Simulation summary

When hexagonal Zr₆RhAl₂ (#189) is calculated with r2SCAN, the elastic stiffness C11 is 191 GPa, the elastic stiffness C12 is 80.9 GPa, the elastic stiffness C13 is 71.0 GPa, the elastic stiffness C33 is 176 GPa and the elastic stiffness C44 is 58.0 GPa.